Computed values

amorphous InGaZnO4 (cooled at 270 K/ps), In atom (with a share of the trapped electrons; neighbours O at 2.19 and 2.21 Å; nearest metal Zn at 3.09 Å; 3.0 Å from the defect) at interstitial H (charge -1; as a hydroxyl; nearest metals Ga at 2.6 Å, Zn at 2.6 Å, Ga at 2.7 Å, Zn at 2.7 Å and In at 3.0 Å) by DFT-r2SCAN (remark: a learned potential made the glass; it may ionize in a larger cell; metals trap two of the electrons, and in HSE06 such forms are almost never as stable as charge +1; includes a lasting rearrangement of the glass) -> gain of s electrons in the atom's sphere (relative to the same atom without the defect) 0.36